DFT results

| Crystal | System | Theory | Remark | Result |
|---|---|---|---|---|
| Si(001)-(2×1) with no spectator adsorbates around the reaction site | reaction PHC(CH3)3* → PH* + H* + CH2C(CH3)2(g) (β-hydride elimination; the group's β H atom goes to a surface Si atom that is three or more bonds from its site) at the two atoms of one dimer (Si-PHC(CH3)3 and Si-H), 2.36 nm² cell | transition-state theory on HSE06-D3(BJ)//r2SCAN+rVV10 | not checked against measurements; the surface rearranged as it relaxed | log10 of the rate coefficient for crossing the barrier, in s⁻¹, at 400 °C -0.8; log10 of the rate coefficient for crossing the barrier, in s⁻¹, at 600 °C 2.4; log10 of the rate coefficient for crossing the barrier, in s⁻¹, at 800 °C 4.5; log10 of the rate coefficient for crossing the barrier, in s⁻¹, at 1000 °C 5.9 |
| interstitial N at the Σ3 (111)[11̄0] symmetric tilt grain boundary in CsCl-type NiAl | 7.04 solute atoms per nm² | PBEsol + Landauer transport | the same calculation in r2SCAN missed its lab check on pure metals' clean boundaries; may not be converged | Δγ_GB (specific resistance change from the clean GB) 0.305 fΩ m²; RA product 0.984 fΩ m²; average probability of electron reflection 51.6 %; Landauer conductance per unit cross-sectional area 0.5239 ×10¹⁵ S/m² |